Computed values

When the band of the antisymmetric deformation of SiH3 bonded to O (2 modes per cell) at the reacting site before the step O-H* + O-SiH3* → (O)2SiH2* + H2 (earlier: SiH3(NiPr2) binds at O-H and loses NiPr2 as HNiPr2) on amorphous SiO2 surface with 4.1 OH groups per nm² (supercell cross-section 1.5 nm²) is calculated with r²SCAN+rVV10 (remark: such values missed their lab check in r2SCAN+rVV10; one small patch, and a learned potential made the glass), the harmonic wave number of the lowest-energy mode in the band is 952 1/cm, the harmonic frequency ω of the band's highest-frequency mode is 972 1/cm, the harmonic wavenumber ν̃ probed by a surface-normal electric field is 953 1/cm and the harmonic wavenumber ν̃ probed by an in-plane electric field is 962 1/cm.
We ran r²SCAN+rVV10 on the band of the Si-H stretch of SiH bonded to three Si (3 modes per cell) at the reacting site after the step PH3(g) → PH2* + H* (at two bonded surface atoms (bare Si and bare Si)) on Si(110) surface with all other sites capped by H (supercell cross-section 1.3 nm²) (remark: the product may have lower forms) and found that its harmonic wave number of the lowest-energy mode in the band is 2143 1/cm and its harmonic frequency ω of the band's highest-frequency mode is 2167 1/cm.
We ran r²SCAN+rVV10 on the band of the wag of NH2 bonded to Si (3 modes per cell) on β-Si3N4(0001) with 6.0 NH2/nm² and 6.0 NH/nm² (supercell cross-section 1.5 nm²) (remark: such values missed their lab check in r2SCAN+rVV10; less sure, as it couples to atoms that were held) and found that its harmonic wave number of the lowest-energy mode in the band is 542 1/cm and its harmonic frequency ω of the band's highest-frequency mode is 559 1/cm.
When the band of the bend of GeH bonded to three Ge (2 modes per cell) at the reacting site before the step SiH3CH3(g) → SiH2CH3* + H* (at two bonded surface atoms (bare Ge and bare Ge)) on Ge(110) surface with all other sites capped by H (supercell cross-section 1.4 nm²) is calculated with r²SCAN+rVV10, the harmonic wave number of the lowest-energy mode in the band is 566 1/cm and the harmonic frequency ω of the band's highest-frequency mode is 580 1/cm.
We ran r²SCAN+rVV10 on the band of the antisymmetric deformation of CH3 bonded to O (mixed with the antisymmetric deformation of CH3 bonded to C; 2 modes per cell) at the reacting site after the step O-H* + Hf(MeCp)2Me(OMe) → O-Hf(MeCp)2(OMe)* + CH4 on hydroxylated α-Al2O3(0001), with 15.3 bridging OH per nm² (1.4 nm² cell) (remark: such values missed their lab check in r2SCAN+rVV10; the product may have lower forms) and found that its harmonic wave number of the lowest-energy mode in the band is 1479 1/cm and its harmonic frequency ω of the band's highest-frequency mode is 1489 1/cm.
When the band of the rock of NH2 bonded to Al (mixed with the Al-N stretch of NH2 bonded to Al; motion of the slab's own bonds; 7 modes per cell) at the reacting site before the step N-H* + HfCl4 → N-HfCl3* + HCl on AlN(10-10) slab with a single H adsorbed on every top-layer N and a single NH2 on every top-layer Al (supercell cross-section 0.9 nm²) is calculated with r²SCAN+rVV10, the harmonic wave number of the lowest-energy mode in the band is 726 1/cm, the harmonic frequency ω of the band's highest-frequency mode is 754 1/cm, the harmonic wavenumber ν̃ probed by a surface-normal electric field is 743 1/cm and the harmonic wavenumber ν̃ probed by an in-plane electric field is 731 1/cm.